{"compound": "GaAl2P3", "space_group": "I-4m2", "system": "+2.4% uniaxial strain along [001], other dimensions held", "method": "DFT-r2SCAN", "mean distance to the nearest neighbour [Å]": 2.385, "shortest distance from Al to its first shell of neighbours [Å]": 2.384, "longest distance from Al to its first shell of neighbours [Å]": 2.387}
{"compound": "ordered Sc0.25In0.5Al0.25N", "space_group": "C2/m", "method": "DFT-HSE06", "calculated band gap [eV]": 2.63}
{"compound": "Zr4C3O", "space_group": "Pm-3m", "method": "DFT-HSE06", "bulk modulus [GPa]": 242}
{"compound": "WIrTiAl", "space_group": "F-43m", "system": "fixed NbIrTiAl cell", "method": "DFT-HSE06", "calculated band gap [eV]": 0.00}
{"compound": "Ba2Ga3Si", "space_group": "P6/mmm", "method": "PET-OMat-S (machine-learned potential)", "transverse speed of sound in a polycrystal [km/s]": 2.485, "elastic Debye temperature [K]": 267.3}
{"compound": "ScSbGa2O6", "space_group": "Pcc2", "method": "MACE-MPA-0+D3(BJ) (machine-learned potential)", "formation energy [eV/atom]": -2.29}
{"compound": "Li2AgPSe2S2", "space_group": "Fmm2", "method": "DFT-r2SCAN", "volume [Å³/atom]": 21.5}
{"compound": "ZnCd2C3N6", "space_group": "C2/m", "system": "+2% equibiaxial strain in (010), other strain components zero", "method": "optB88-vdW", "energy relative to the unstrained cell [meV/atom]": 8.276, "mean in-plane stress, positive in tension [GPa]": 4.954}